DFT results

r2SCAN+rVV10 predicts that TaHfSe (P4/nmm) has a net magnetization of 0.00 μB/atom.
r2SCAN+rVV10 predicts that Y3AsTe2 (C2/m) has a net magnetization of 0.00 μB/atom.
r2SCAN+rVV10 gives Sc2Co12P7 (P-6) a net magnetization of 0.29 μB/atom.
r²SCAN gives KIrS2 (R-3m) a net magnetization of 0.00 μB/atom.
r²SCAN gives SrPdAl6 (P4/mmm) a net magnetization of 0.00 μB/atom.
r2SCANh predicts that Ga$_{8}$Ag$_{7}$TlO$_{16}$ (P1) has a net magnetization of 0.00 μB/atom.
r²SCAN predicts that Sn$_{3}$Ga$_{3}$Ce$_{2}$ (Pmmm) has a net magnetization of 0.00 μB/atom.
PBEsol gives CoSi$_{4}$ (I4/mmm) a net magnetization of 0.00 μB/atom.
r²SCAN gives InBa$_{2}$O$_{4}$ (I4/mmm) a net magnetization of 0.14 μB/atom.
r2SCAN+rVV10 predicts that Rh$_{3}$Te$_{2}$ (Cmcm) has a net magnetization of 0.00 μB/atom.
HSE06 gives Mo$_{2}$Cu$_{3}$O$_{9}$ (P-1) a net magnetization of 0.00 μB/atom.
r2SCAN+rVV10 predicts that Ni$_{2}$C$_{6}$P$_{2}$O$_{9}$ (P-43m) has a net magnetization of 0.00 μB/atom.